Calculated properties

compound & symmetry & case & method & remark & vacuum work function [eV] & expt. \\
\hline
Mo2CrRuN4 (molybdenum chromium ruthenium nitride) & P3m1, trigonal & (11-20) face, 7.0 Å film & PBEsol & - & 4.5 & - \\
La-Pd-Au compound La3Pd2Au3 & Cmcm, orthorhombic & (010) face, 10.5 Å film & r²SCAN+SOC & - & 2.8 & - \\
HfNi2B2 (hafnium nickel boride) & I4/mmm, tetragonal & (100) face, 5.1 Å film & HSE06 & - & 4.2 & - \\
rutile VO2 & P42/mnm & (110) surface, 12.8 Å film & r²SCAN+D3(BJ)-ATM & - & 5.7 & VO2 (P21/c): work function = 4.81 eV \\
Ag-Cu compound Ag2Cu7 & P-31m, trigonal & (11-20) face, 6.8 Å film & PBEsol & - & 4.6 & - \\
Nb-Mo compound NbMo5 & C2/m, monoclinic & (010) face, 8.9 Å film & PBEsol & - & 4.6 & - \\
ZrSn2S2Se4 & - & P substituting for Se (P_{Se}) (site 4 of 4) in a sheet, 1 in 12 & LDA & doubtful & 6.3 & - \\
ScAgP2Se6 & - & Bi substituting for Se (Bi_{Se}) in a sheet, 1 in 18 & LDA & doubtful & 5.3 & - \\
Ta-Ir-Al compound TaIrAl & P-62m, hexagonal & (10-10) face, 19.3 Å film & PBEsol & - & 4.6 & - \\
TiAs2-type HfSb2(010) surface & - & 3.7 Å film & SG4 & - & 4.0 & - \\
Y4CTe2 & C2/m & (001) surface, 21.8 Å film & PBEsol & - & 2.9 & - \\
corundum-type V2O3 & R-3c & (11-20) surface, 4.8 Å film & r²SCAN+D3(BJ)-ATM & - & 4.0 & V2O3 (R-3c): work function = 4.9 eV (photoemission spectroscopy) \\